DFT results

InSe(0001) (P63/mmc) on top of KNdS2(0001) (R-3m)
functional: r2SCAN+rVV10 with HSE06 band edges
remark: 4f levels left out
valence band step from KNdS2 to InSe: -0.90 eV
conduction band step from KNdS2 to InSe: -2.85 eV

R-3c Ga2O3(0001) on Fm-3m Al(111)
functional: r2SCAN+rVV10
remark: this method missed its lab check
total (electronic + ionic) dielectric constant of the film's bulk phase along the interface normal: 17.9
bulk ε∞ of the film material along the surface normal: 3.95

Ta(110)/monolayer Sb2Te3
functional: r2SCAN+rVV10 with HSE06 band edges
remark: the sheet didn't stay whole; this method failed a lab check: a barrier's change between two contacts, against spectra
Schottky barrier Φn: -0.151 eV
Schottky barrier Φp: 0.885 eV

PtSe2(0001) (P-3m1)/NbBO4(100) (I41/amd) interface
functional: r2SCAN+rVV10
remark: this method failed a lab check: work of separation
interfacial work of separation: 0.35 J/m²

crystalline AlW/amorphous ZrO2, with 2 O/nm² at the interface
functional: r2SCAN with HSE06 band edges
remark: a learned potential made the glass; doubtful
Schottky barrier Φp: 4.063 eV

C in place of Si at the interface of SiO2 on Si(001), rough model, 1.69×10¹⁴ per cm²
functional: HSE06
remark: a lone dopant may differ; an idealized interface; this method failed its lab check
interface segregation energy E_seg with respect to bulk Si: -0.80 eV
upward shift of the SiO2 band edges relative to silicon caused by the dopant: -0.05 eV

Si0.3125Ge0.6875/Si on Si0.75Ge0.25(001)
functional: HSE06 + SOC
conduction band step from Si0.3125Ge0.6875 to Si: -0.401 eV
valence band step from Si to Si0.3125Ge0.6875: 0.591 eV
calculated Eg(Si0.3125Ge0.6875): 0.771 eV
calculated Eg(Si): 0.961 eV

ZrSeS on ZrSSe
functional: r2SCAN+rVV10
areal binding energy: 13.60 meV/Å²
separation between the two sheets: 3.348 Å
interfacial dipole step ΔV: 0.015 eV

Ni2In3/AlAs(001)
functional: r2SCAN
γ_int: 1.01 J/m²

O interstitial at the TiSi(111)/Si(001) interface, impurity sheet density 1.12×10¹⁴ cm⁻²
functional: HSE06
remark: another sort of site lies lower; this method puts another site lower; an idealized interface; the same calculation in r2SCAN failed its lab check
energy of the interstitial configuration in the interior of silicon, measured from the primary interface site: 0.55 eV
relative total energy with the impurity replacing an interfacial Si atom, main interface site as zero: -0.36 eV
interfacial interstitial energy relative to the main interface site: -0.09 eV
energy of an interstitial in bulk TiSi relative to the main interface site: 1.92 eV

ZnTe(100) (F-43m) on top of GaSb(100) (F-43m), fit 2
functional: r2SCAN+rVV10 with dielectric-dependent hybrid r2SCAN band edges
valence band step from GaSb to ZnTe: -0.62 eV
observed: the interface of GaSb with ZnTe: valence band offset = 0.34 eV (in size, crystalline ZnTe on GaSb(110), photoemission)

WRh3/β-Ga2O3(100)
functional: r2SCAN
γ_int: 2.32 J/m²